DFT results

We ran HISS on monoclinic NiNb₂S₆ in C2/m (remark: doubtful) and found that its theoretical smallest direct gap is 0.867 eV.
When the (110) surface of FrZnI3 in Cmc21 (14.5 Å film) is calculated with DFT (r2SCAN), the ionization energy is 5.67 eV.
We ran DFT (r2SCAN) on a (001)-oriented surface of cubic ordered Si₀.₅Sn₀.₅ in I2₁3 (3.6 Å film, hydrogen-capped) and found that its electron affinity is 3.10 eV.
We ran r2SCAN+rVV10 on a sheet of trigonal CrSeBr in P3m1 (2 layers) and found that its theoretical band gap is 1.25 eV.
We ran MS1 on a cadmium-on-zinc substitution in hexagonal SrMgZn in P6̄m2 (1 in 12) (remark: doubtful: it includes the strain energy of another functional's geometry) and found that its substitution energy is -0.41 eV.
We ran HISS on orthorhombic Ti₅TaRu₆ in Immm and found that its theoretical band gap is 0.00 eV.
When a neutral hafnium-site vacancy in a sheet of Hf₂TiTe₆ (27-atom cell) is calculated with HSEsol (remark: doubtful), the density of states within about 0.4 eV of the Fermi level is 0.317 states/eV per atom.
We ran DFT-PBEsol on neutral interstitial arsenic in orthorhombic Sr₂Pd₃AsP₂ in Immm (32-atom cell) and found that its density of states within about 0.4 eV of the Fermi level is 0.352 states/eV per atom.
We ran LAK on rhombohedral CdInSbSe in R3m (remark: doubtful: it includes the strain energy of another functional's geometry) and found that its formation energy is -0.53 eV/atom.
We ran PBEsol+D3(BJ) on neutral antisite arsenic on the indium sublattice (site 3 of 5) in monoclinic In₅AlAs₆ in Pm (24-atom cell) and found that its theoretical gap between filled and empty levels is 0.000 eV.
When La4Y6PdPt3 in P1 is calculated with DFT (r2SCAN), the density of states within about 0.4 eV of the Fermi level is 1.114 states/eV per atom and the energy of mixing from La2Y3Pt2 and La2Y3Pd2 in the C2/m structure is -0.475 meV/atom.
When a (100)-oriented surface of tetragonal Ru₂CuAl₃ in P4/nmm (4.2 Å film) is calculated with hybrid DFT (HSE06), the theoretical band gap is 0.00 eV.
We ran MS1 on a silver-on-copper substitution (next to 8 Al and 2 Ru) in tetragonal RuIrCu₂Al₈ in P422 (1 in 8) (remark: doubtful: it includes the strain energy of another functional's geometry) and found that its substitution energy is 0.82 eV.
When a tin-on-aluminum substitution (next to 2 Al, 4 B and 8 Fe) in tetragonal Fe₄Al₃B₂ in P4/mmm (1 in 12) is calculated with r2SCAN+rVV10, the substitution energy is 3.48 eV.
We ran HSE03 on tetragonal Mg₂ZnN₂ in I4/mmm and found that its theoretical band gap is 1.16 eV.
We ran DFT-PBEsol on an indium-on-vanadium substitution in Cu3Au-type VIr₃ (1 in 8) and found that its density of states within about 0.4 eV of the Fermi level is 0.630 states/eV per atom.